Computed values

| crystal | space group | method | result |
|---|---|---|---|
| TiNbRu₂ intermetallic | P4/mmm, tetragonal | PW91 | density of states N(E) averaged over approximately EF ± 0.2 eV 0.794 states/eV per atom; average Fermi velocity 3.114 10⁵ m/s |
| BC₂Pd₂ | I4/mmm, tetragonal | r2SCAN | density of states N(E) averaged over approximately EF ± 0.2 eV 0.352 states/eV per atom; isotropically averaged Drude plasma energy 4.928 eV; basal-plane Drude plasma energy ħω_p 5.467 eV; ωp ∥ c 3.618 eV; ρ0λ averaged over transport directions 11.86 10⁻¹⁶ Ω m²; basal-plane resistivity scaling figure of merit (ρ0λ) 10.29 10⁻¹⁶ Ω m² |